- Mo7Ta (C2/m): DFT (PBE) density of states N(E) averaged over approximately E_F ± 0.2 eV 0.555 states/eV per atom